Calculated properties

amorphous SiO₂ with 4.1 OH/nm², HfI4 adsorbed on a full inhibitor layer of bis(dimethylamino)dimethylsilane (bound by SiMe2(NMe2)2 + H* → SiC4H12N* + C2H7N; 2.1 per nm²), less one molecule per cell,, lateral cell area 1.45 nm², under 10 Pa of gas by transition-state theory on r2SCAN+rVV10 (remark: not checked against measurements; one patch of a glass that a learned potential made; the reference layer relaxed to a lower form; the slab has a lower form; with estimated vibrations) => log10 θ_eq of the intact molecule at 250 °C, neglecting reactions -6.1
clean Ru(0001) surface, HfCl4 adsorbed on a full inhibitor layer of ethanol (bound by EtOH → C2H5O* + ½ H2; 5.7 per nm²), lateral cell area 1.57 nm², under 10 Pa of gas by transition-state theory on optB88-vdW//r2SCAN+rVV10 (remark: not checked against measurements; it binds more strongly between the inhibitors; with estimated vibrations) => log10 θ_eq of the intact molecule at 250 °C, neglecting reactions -10.4